First-principles data

Formula  Space group  Case  Method  Remark  Surface energy [J/m²]  experiment
bcc radium  -  (110) slab, 17.9 Å film  DFT (LDA)  doubtful: it includes the strain energy of another functional's geometry  0.3  -
TiZrN2  R-3m  (10-10) slab, 3.6 Å film  PET-OMat-S (machine-learned potential)  -  2.3  -
TiZrHfN3  Imm2  (010) slab, 6.7 Å film  PET-MAD-S 1.6 (machine-learned potential)  -  1.4  -
Cu2Ni2Co  I4/mmm  (110) slab, 3.5 Å film  DFT-PBEsol  -  2.3  -
face-centered cubic palladium  -  (111) slab, 13.4 Å film  PW91  doubtful: it includes the strain energy of another functional's geometry  1.3  Pd (fcc, Fm-3m): mean surface energy 2.1 J/m²
SnPbS2  P4/mmm  (110) surface, 8.8 Å film  DFT-PBEsol  -  0.3  -
InYN2  P4/mmm  (110) slab, 7.2 Å film  SevenNet-0 (machine-learned potential)  -  0.8  -
Ru  Fm-3m  (001) surface, 9.4 Å film  DFT (LDA)  -  3.7  -
Ti2SeS  P-6m2  (11-20) slab, 11.5 Å film  DFT-PBEsol  -  1.3  -
Ag3LiCl4  C2/m  (100) slab, 6.4 Å film  PET-MAD-S 1.6 (machine-learned potential)  -  0.4  -
hexagonal gallium nitride  -  (10-10) slab, 13.8 Å film  DFT-PBE  doubtful: it includes the strain energy of another functional's geometry  1.6  -
nickel oxide  Fm-3m  (001) slab, 6.1 Å film  PET-OMAD-S (machine-learned potential)  -  0.5  -
rutile MgF2  P42/mnm  (001) surface, 10.7 Å film  PET-MAD-S 1.6 (machine-learned potential)  -  1.2  -
Ag  Fm-3m  (001) surface, 12.2 Å film  DFT (LDA)  doubtful: it includes the strain energy of another functional's geometry  1.3  Ag (Fm-3m): mean surface energy 1.14 J/m² (crystal-vapor)
MgCuFeMo  P4mm  (110) slab, 7.5 Å film  DFT-PBEsol  -  1.7  -
zinc chloride  Pna21  (100) slab, 12.8 Å film  TPSS  doubtful: it includes the strain energy of another functional's geometry  0.2  -